Simulation summary

* Zr2RuIn (P4/mmm, No. 123): vdW-DF2 electronic DOS in a window of about ±0.2 eV centered on the Fermi energy 0.973 states/eV per atom, average Fermi velocity 2.350 10⁵ m/s
* Pt3SSe2Te3 (P3m1, No. 156): r2SCAN+D3(BJ) (remark: without LO-TO splitting) top zone-centre optical mode 281 cm⁻¹